We ran r²SCAN on r²SCAN+rVV10 geometries on a free film of non-polar orthorhombic (Pbcn) Hf0.5Zr0.5O2 (Δμ(H2O) = -1.0 eV vs. the isolated molecule at 0 K, from bulk and surface energy terms alone) (remark: the same calculation in r2SCAN+rVV10 missed its lab check; rough under about 2 nm) and found that its thickness below which it is more stable than the monoclinic (P21/c) phase (at that phase's density) is 0.54 nm.